Simulation summary

When a Ta6C2N(21-31) slab (#162) is calculated with r2SCAN, the E_surf is 3.14 J m-2.
We ran r2SCAN+rVV10 on a RbRh2As2(001) slab (#139) and found that its E_surf is 0.49 J m-2.